As incorporated on the Pd sublattice (11-fold site) in Pd2Ge (#157) (on 1 of 18 sublattice sites) was studied in HSE06, where its DOS within ~0.4 eV of E_F equals 0.182 states/eV per atom.

Within r2SCAN, Pt2RhTi3(101) surface (#123) (10.9 Å thin film) is found to have a γ_surf of 2.3 J/m2.

Ag incorporated on the W sublattice in hexagonal WO3 (#191) (x_Ag = 16.7%) was studied in r2SCAN, where its a equals 7.404 Å, its lattice parameter c equals 3.810 Å, its ⟨d_NN⟩ (dopant site, 6-fold coordination) equals 1.990 Å and its lattice volume change on a per-atom basis equals 0.974 %.

CoRh7 (#225) was studied in HSE06 (remark: not the ground state), where its DOS within ~0.4 eV of E_F equals 0.732 states/eV per atom, its degree of spin polarisation around E_F equals -1.56 % and its maximum atom-resolved spin moment equals 2.538 μ_B.

Within r2SCAN, rock-salt VN (#225) (remark: doubtful: two programs disagree under PBEsol) is found to have a reflectance R at λ = 589 nm of 82.69 %, a k (589 nm) of 3.809 and a k (193 nm) of 2.154.

Within LDA, As incorporated on the Sn sublattice in L12 SnNi3 (on 1 of 8 sublattice sites) is found to have a DOS within ~0.4 eV of E_F of 0.733 states/eV per atom.

Within vdW-DF3-opt2, Al3BNP3(010) surface (#8) (8.7 Å thin film) is found to have an electron affinity (EA) of 4.6 eV.

Y2AuZn (Fm-3m) was studied in r2SCAN, where its V/N equals 23 Å3/atom.